When TiN (Fm-3m) is measured, the formation enthalpy is -338 kJ/mol (cubic, 298 K). Calculations on rock-salt TiN (Fm-3m) with PBEsol (remark: doubtful: it includes the strain energy of another functional's geometry) yield a ΔE_f of -2.0 eV per atom.
Calculations on a sheet of ZrSnS2TeSe with WC (remark: doubtful: it includes the strain energy of another functional's geometry) yield a ΔE_f of -0.8 eV per atom.
With SevenNet-l3i5 (machine-learned potential), we obtain for AuInAsCl (Pmn21) a ΔE_f of -0.2 eV per atom.
Calculations on Si3GeO8 (P3m1) with rSCAN (remark: doubtful: it includes the strain energy of another functional's geometry) yield a ΔE_f of -2.7 eV per atom.
With LDA, we obtain for SnC2Si9 (P3) (remark: doubtful: it includes the strain energy of another functional's geometry) a ΔE_f of 0.1 eV per atom.
Calculations on Hf2GeSiO8 (C2/m) with RPBE yield a ΔE_f of -2.5 eV per atom.
Calculations on GaAl4As5 (Cm) with MACE-MPA-0 (machine-learned potential) yield a ΔE_f of -0.5 eV per atom.
Calculations on Si3GeN4O2 (P1) with LDA (remark: doubtful: it includes the strain energy of another functional's geometry) yield a ΔE_f of -1.8 eV per atom.